First-principles data

| compound | case | theory | result |
|---|---|---|---|
| [Ru(C2H3O2)3(H2O)3](aq) | octahedral, doublet, ligand bound by 3 carboxyl O; ligand, in any protonation state: acetate | B3LYP-D4/C-PCM with no outer waters | oxygen–hydrogen bond length for the most positive hydrogen 0.972 Å; zero-point vibrational energy (ZPVE) 602.9 kJ mol⁻¹; Ru coordination number 6 |
| aqueous [Cu(C10H12N2O8)(OH)]³⁻ | distorted octahedral, doublet, ligand bound by 2 amine N and 3 carboxyl O; ligand, in any protonation state: ethylenediaminetetraacetate | B3LYP-D4/C-PCM with no outer waters | oxygen–hydrogen bond length for the most positive hydrogen 0.967 Å; zero-point vibrational energy (ZPVE) 651.6 kJ mol⁻¹; Cu coordination number 6 |